Simulation summary

HfZrTa2V4Ge4 (#107) by PET-OMat-S (machine-learned potential) (remark: without LO-TO splitting) -> top optical phonon 308 cm⁻¹
NaSrIrH6 (#216) by SevenNet-l3i5 (machine-learned potential) (remark: without LO-TO splitting) -> top optical phonon 2234 cm⁻¹